Simulation summary

When ordered Sn0.25Si0.75 (space group Pmma) is calculated with SCAN, the average DOS within approximately ±0.4 eV of the Fermi level is 0.107 states/eV per atom. We ran PBEsol on the (11-20) surface of delafossite PdCoO2 (space group R-3m) (5.6 Å film) and found that its mean NN distance is 1.871 Å, its height difference between the highest and lowest nuclei in the film is 4.230 Å and its closest atom–atom distance is 1.804 Å. When Pd6Pt2GeSi7 (space group Pm) is calculated with PBE (remark: doubtful: it includes the strain energy of another functional's geometry), the formation energy is -0.5 eV per atom. When NiFe(11-20) (space group R-3m) (6.2 Å film) is calculated with PBEsol, the mean NN distance is 2.401 Å, the height difference between the highest and lowest nuclei in the film is 4.896 Å and the closest atom–atom distance is 2.356 Å.